DFT results

orthorhombic Ca2Pd2Si [#43], (1 1 1) surface, Ca termination above Si by r2SCAN → WF 2.50 eV
orthorhombic ordered ZnTe0.8S0.2 [#44], Li atom occupying a Zn lattice site, 2a (0, 0, 0) by HSE06 → (0/-) charge transition level above the VBM 0.05 eV, (0/-) charge transition level below the CBM 1.92 eV
Sr2ZnSbN [P21/m], (100) surface, ending in N over 2 Sr by r2SCAN+rVV10 → change in distance of the outermost N atoms from the slab midplane on relaxation -0.09 Å
Mg8IrAu2 [C2/m], (010) surface, ending in Mg8IrAu2 over Mg8IrAu2 by r2SCAN → mean of the two principal surface stresses (tension positive) 1.1 N/m
tetragonal NiPt5 [#123], (0 0 1) surface, Pt termination above Pt, Pt and Ni and, on the other side, Pt termination above Pt and Ni by r2SCAN → surface energy γ̄ (mean of top and bottom surfaces) 2.06 J m⁻², tensile surface stress averaged over both faces and all in-plane directions 3.6 N/m
tetragonal Zr4CuP [#124], single silicon impurity atom by r2SCAN (remark: it replaces P) → dissolution energy at saturation -0.35 eV, relaxation volume ΔV_rel 3.3 Å³ per solute atom
monoclinic BiVSbO6 [#15], (1 1 0) surface, Bi2O4 termination above VSb, from the bulk band edges by r2SCAN+U → E_vac − E_VBM 4.85 eV
V1.5Ti0.5GaC [#194], substitutionally disordered alloy by r2SCAN → volume per atom 12.2 Å^3/atom
monoclinic Ca4Ru2O9 [#14], neutral Ca-site vacancy, 2a site (0, 0, 0), Ca-rich conditions by r2SCAN → formation energy of the unrelaxed defect 8.76 eV, net magnetic moment change Δμ 0.0 Bohr magnetons
Ba4Bi2O [I4mm], Bi vacancy, site 2a at 0 0 0.53 by r2SCAN+rVV10 with HSE06 band edges → unpaired-electron count n_unp at a net charge of +2 1, unpaired-electron count n_unp at a net charge of +1 0.00
rhombohedral SrZr4(PO4)6 [#148], Al atom occupying a Zr lattice site, 6c site at fractional coordinates (0, 0, 0.15), growth optimized for forming this defect by r2SCAN with HSE06 band edges (remark: further charges may be stable) → defect formation energy at the valence band maximum (q = 0) 1.68 eV, defect formation energy at the valence band maximum (q = -1) 3.42 eV
rhombohedral Sr3(AsO4)2 [#166], (0001) surface, Sr termination above 3 O, from the bulk band edges by HSE06 → E_vac − E_VBM 5.71 eV
trigonal Mn2Ga2Se5 [#164] by HSE06 → calculated monolayer bandgap E_g 0.95 eV
rhombohedral HfS2 [#166], Li interstitial by HSE06 → (+/0) charge transition level above the VBM 1.80 eV, (+/0) charge transition level below the CBM 0.02 eV
Sr2Ge3O8 [C2/m], Sb on Ge's site, site 4h at 0 0.26 0.5 by r2SCAN with HSE06 band edges → unpaired-electron count n_unp at a net charge of +1 0.00, unpaired-electron count n_unp at a net charge of 0 1, unpaired-electron count n_unp at a net charge of -1 0.00
monoclinic Ca2MnTa2O8 [#15], (0 0 1) surface, half a layer of O termination above half a layer of O, half a layer of O and O by r2SCAN+U → local magnetic moment of the topmost Mn atoms 4.11 Bohr magnetons